DFT results

| Formula | Theory | Result |
|---|---|---|
| cubic SiGe (110) with an orthorhombic SrRuO3 (100) overlayer | r2SCAN+rVV10 | shortest distance across 1.65 Å; interface dipole -0.0619 eV |
| cubic In2O3 (100) with an orthorhombic Si2CN4 (100) overlayer | r2SCAN+rVV10 | shortest distance across 1.57 Å |